Within PET-OMAD-S (machine-learned potential), antipolar orthorhombic ZrO2 (+1.6% biaxial strain parallel to (001)) is found to have an E_strained − E_unstrained of 6.447 meV/atom and an average in-plane stress (tensile positive) of 5.790 GPa.
Within MACE-MPA-0+D3(BJ) (machine-learned potential), Ga2Al3P5 (Cm) (-1.5% uniaxial strain along [100]) is found to have an E_strained − E_unstrained of 1.963 meV/atom and a uniaxial stress (+ tensile, − compressive) of -2.069 GPa.